Simulation summary

orthorhombic AsZnZr2 [Amm2, no. 38] was studied in r2SCAN, where its ΔHf equals -0.8 eV/atom. Within r2SCAN, monoclinic KLuO8W2 is found to have a ΔHf of -2.8 eV/atom. trigonal CaN3Ti2 [P-3m1, no. 164] was studied in r2SCAN, where its ΔHf equals -1.7 eV/atom. MnP-type NiSi was studied in LDA, where its ΔHf equals -0.6 eV/atom. Experimentally, it has a formation enthalpy of -20.6 kcal/mol, or -0.447 eV/atom (298 K). Within r2SCAN, perovskite CaNbO3 is found to have a ΔHf of -3.1 eV/atom. Within HSE06, orthorhombic Al2O5Sr2 [Ima2, no. 46] is found to have a ΔHf of -3.0 eV/atom. Within r2SCAN, orthorhombic BiScSe3 [Pnma, no. 62] is found to have a ΔHf of -1.2 eV/atom. orthorhombic AlPSZn [Pmn2_1, no. 31] was studied in r2SCAN+rVV10, where its ΔHf equals -0.9 eV/atom. Within r2SCAN0, monoclinic Al2O7Si2 [C2/c, no. 15] is found to have a ΔHf of -3.2 eV/atom. In the lab, Al2O7Si2 (phase not stated) shows a formation enthalpy of -767.5 kcal/mol (298 K). cubic AlSbTa6 [Pm-3, no. 200] was studied in r2SCAN, where its ΔHf equals -0.2 eV/atom. orthorhombic GaInO3 [Ibca, no. 73] was studied in r2SCAN, where its ΔHf equals -1.9 eV/atom. hexagonal AcN [P6_3mc, no. 186] was studied in r2SCAN, where its ΔHf equals -1.3 eV/atom. Within r2SCAN+rVV10, hexagonal LiPSn [P6_3mc, no. 186] is found to have a ΔHf of -0.3 eV/atom. Mg7Mn(O2)8 [R-3] was studied in r2SCAN, where its ΔHf equals -1.8 eV/atom. Within r2SCAN+rVV10, monoclinic As8Ga31NiSb24 [Cm, no. 8] is found to have a ΔHf of -0.2 eV/atom. trigonal LaO6SbZr [P312, no. 149] was studied in HSE06, where its ΔHf equals -2.8 eV/atom. monoclinic Al7GaH48Li8Rb16 [C2/m, no. 12] was studied in r2SCANh, where its ΔHf equals -0.4 eV/atom. Within r2SCAN+rVV10, trirutile Cr2O6Te is found to have a ΔHf of -2.0 eV/atom. Within PBEsol, Cr3Si4 [I4/mmm] is found to have a ΔHf of -0.3 eV/atom. tetragonal CuNiTi [P4/nmm, no. 129] was studied in r2SCAN, where its ΔHf equals -0.3 eV/atom. Within r2SCAN, Rh2Cu3 [R-3m] is found to have a ΔHf of 0.0 eV/atom. La2EuO3 [P-3m1] was studied in r2SCAN+rVV10, where its ΔHf equals -3.1 eV/atom. Within r2SCAN+rVV10, orthorhombic Ni5Ta [Cmmm, no. 65] is found to have a ΔHf of -0.2 eV/atom. Within r2SCAN, tetragonal AgAsIn2S2 [I-4m2, no. 119] is found to have a ΔHf of -0.5 eV/atom.